compound & space group & case & method & result & experiment \\
\hline
Ca2Pd3Ga & R-3m & - & DFT (r2SCAN) & volume per atom 19 A^3/atom & - \\
cubic Pr₅Ru₃Al₂ & I2₁3 & - & DFT (r2SCAN) & E_f -0.4 eV per atom & - \\
EuNbO4 & P2/c & - & DFT (r2SCAN) & mass density 7.06 g/cm3; formation energy with respect to competing phases 120 meV atom⁻¹; atomization energy per atom 6.37 eV per atom & - \\
cubic NaRuF₆ & F4̄3m & - & DFT (r2SCAN) & highest magnetic moment on any atom 1.62 μ_B; μ0M 0.00 T; energy change from FM to the most stable non-FM ordering -4.6 meV per magnetic atom & - \\
TlCaI3 & Cmcm & - & HSEsol & calculated smallest direct band-gap energy Eg,dir 4.15 eV; mass density 5.39 g/cm3; formation energy with respect to competing phases 2 meV atom⁻¹ & - \\
antiperovskite Co₃ZnN & - & - & DFT (r2SCAN) & modulus of rigidity (G) 109 GPa; E-modulus 280 GPa & - \\
monoclinic NaSbSe₂ & C2/c & - & r2SCAN+rVV10 & calculated smallest direct band-gap energy Eg,dir 0.64 eV & NaSbSe2 (Fm-3m): band gap = 1.3 eV (298 K, approximate) \\
orthorhombic Ca₃P₃N₇ & C222₁ & - & DFT (r2SCAN) & calculated electronic band gap 3.5 eV & - \\
orthorhombic MnAgAu & Pnma & transition: Curie & PBE force theorem, mean field & Curie temperature TC in the mean-field approximation (force theorem) 879 K & - \\
orthorhombic CeRuCu & Pnma & - & DFT (r2SCAN) & volume per atom 18 A^3/atom & - \\
RbAgNiF6 & F-43m & - & r2SCAN+U & mass density 4.54 g/cm3; formation energy with respect to competing phases 64 meV atom⁻¹ & - \\
defect chalcopyrite HgIn₂Te₄ & - & - & r2SCAN+rVV10 & mass density 6.35 g/cm3; formation energy with respect to competing phases -16 meV atom⁻¹; atomization energy per atom 2.67 eV per atom & density = 6.3 g/cm³ (defect chalcopyrite, structure assignment marked uncertain) \\